Within r2SCAN+rVV10, an unsupported 8-cation-layer (011) slab cleaved from ferroelectric o-ZrO2 (Pca21) (polar axis c, in-plane lattice relaxed, with areas as cut, bare, faces named by its polarization as cut) (remark: not checked against measurements; the film left that phase as it relaxed, and what it became depends on the search; the k-mesh can miss a band edge) is found to have an IE (positive polar face) of 6.86 eV, an ionization potential of the negatively polarized surface of 6.85 eV, a depth of the conduction band minimum below the vacuum level of the positive polar face of 2.46 eV, a χ (P⁻ surface) of 2.46 eV and a calculated electronic band gap (counting any surface states) of 4.40 eV. an unsupported 2-cation-layer Hf0.5Zr0.5O2 (110) slab cleaved from the tetragonal P42/nmc phase (indexed on a 3.6 × 3.6 × 5.2 Å cell, Hf and Zr in alternate planes, with 2 H2O taken up on each face per 26 Å² cell) was studied in one-shot HSE06 on r2SCAN+rVV10 orbitals and geometries (remark: this method missed its lab check; sensitive to the arrangement of H; the k-mesh can miss a band edge), where its bulk-referenced ionization potential (average of the two surfaces) equals 6.62 eV. Within one-shot HSE06 on r2SCAN+rVV10 orbitals and geometries, an unsupported 8-cation-layer (101) slab cleaved from ferroelectric o-HfO2 (Pca21) (polar axis c, with 1 × (O replaced by NH) on each face per 36 Å² cell) (remark: not checked against measurements; it may have no barrier to the lower form; sensitive to the arrangement of H; only metastable; the k-mesh can miss a band edge) is found to have an IE (positive polar face) of 5.10 eV, an ionization potential of the negatively polarized surface of 6.97 eV, a depth of the conduction band minimum below the vacuum level of the positive polar face of 1.41 eV, a χ (P⁻ surface) of 3.27 eV and a calculated electronic band gap (counting any surface states) of 3.70 eV.